| crystal | symmetry | system | method | remark | surface energy [J/m2] | observed |
|---|---|---|---|---|---|---|
| hafnium silicide (Hf2Si) | No. 140 | (110) facet | r²SCAN | - | 2.66 | - |
| intermetallic BaYPb(001) surface | No. 139 | - | GGA-PBE | - | 0.25 | - |
| DyCoSi3 | I4mm | (110) surface, no spin | r²SCAN | - | 1.56 | - |
| delta′-NbN | P63/mmc | (10-10) surface | GGA-PBE | - | 2.23 | - |
| TiAl3-type HfGa3(112) surface | - | - | r²SCAN | - | 1.37 | - |
| intermetallic SrYGa2(001) surface | No. 59 | - | GGA-PBE | - | 0.30 | - |
| intermetallic RbAu5(21-31) surface | No. 191 | - | r²SCAN | - | 0.71 | - |
| silver cobalt sulfide (AgCoS2) | No. 160 | (10-11) facet, spin-restricted | r2SCAN+rVV10 | - | 0.89 | - |
| La3CuSiS7 | P63 | (10-10) surface | r²SCAN | - | 0.66 | - |
| actinium thorium nitride (AcThN2) | No. 166 | (10-14) facet | r²SCAN | - | 0.88 | - |
| BiTaBr6 | P-6m2 | (10-10) surface | optB86b-vdW | perhaps lowered by a distortion | 0.08 | - |
| intermetallic Sc3Ir(110) surface | No. 221 | - | GGA-PBE | - | 0.64 | - |
| molybdenum cobalt phosphide (MoCoP) | No. 62 | (111) facet | r²SCAN | - | 2.39 | - |
| Cu(331) surface | No. 225 | - | r²SCAN | - | 1.80 | Cu (fcc, Fm-3m): mean surface energy 1.7 J/m² |
| tetragonal TiH2(112) surface | - | - | r2SCAN+rVV10 | - | 1.94 | - |
| barium copper nitride (BaCuN) | No. 15 | (11-1) facet | r2SCAN+rVV10 | - | 0.99 | - |
| Heusler YCu2In(111) surface | - | - | GGA-PBE | - | 1.23 | - |
| intermetallic YPt(211) surface | No. 221 | - | r2SCAN+rVV10 | - | 1.43 | - |
| intermetallic PtCu(102) surface | No. 123 | - | GGA-PBE | - | 1.66 | - |
| Tl2Zn3O4 | C2/c | (110) surface | r2SCAN+rVV10 | - | 0.52 | - |
| La2Pt2In | P4/mbm | (100) surface | r²SCAN | - | 1.04 | - |
| magnesium rhodium hydride (MgRh3H4) | No. 221 | (111) facet | r2SCAN+rVV10 | - | 1.37 | - |
| barium nickel silicide (Ba2NiSi3) | No. 189 | (21-30) facet, spin-restricted | r²SCAN | perhaps lowered by a distortion | 0.79 | - |
| intermetallic Ba2IrPtGa2(101) surface | No. 11 | - | r2SCAN+rVV10 | - | 0.47 | - |